Simulation summary

formula, space group, case, theory, remark, formation energy [eV/atom], experiment
PtS4W, No. 10, -, rev-vdW-DF2, -, -0.43, -
C6CrGe3Ta2, No. 156, -, r2SCAN, -, 0.28, -
AgAuMg2Se4, No. 65, -, MS1, doubtful: it includes the strain energy of another functional's geometry, -0.60, -
Sn2SrZn2, No. 11, -, PBEsol, -, -0.39, -
AlIn3Sb4, No. 15, -, r2SCAN, doubtful: it includes the strain energy of another functional's geometry, -0.01, -
δ-AlF6K3, -, starting from the Immm structure, PBEsol, -, -3.18, "AlF6K3 (tetragonal, I41/a): formation enthalpy -3326.3 kJ/mol (298 K)"
La2Si2O7, C2/m, -, HSE06, -, -3.31, -
Ga3AlN2As2, P3m1, -, MACE-MPA-0 (machine-learned potential), -, -0.30, -
GeSc2Ti, No. 63, -, AM05, doubtful: it includes the strain energy of another functional's geometry, -0.39, -
RuSi, No. 225, -, LDA, doubtful: it includes the strain energy of another functional's geometry, 0.01, RuSi (phase not stated): formation enthalpy -67 kJ/mol (298 K)
As7In8N, No. 146, -, SCAN, doubtful: it includes the strain energy of another functional's geometry, -0.13, -
BaCaO8Sc4, No. 216, -, SevenNet-0 (machine-learned potential), -, -3.31, -
AgMn2Nb3, No. 123, -, HSE06, -, 0.53, -
Au5In2Sn, No. 139, -, MS-B86bl, doubtful: it includes the strain energy of another functional's geometry, -0.09, -
SSe4Sn6Te, No. 156, -, LDA, doubtful: it includes the strain energy of another functional's geometry, -0.45, -
As2OYb4, No. 139, -, vdW-DF2, -, -1.89, -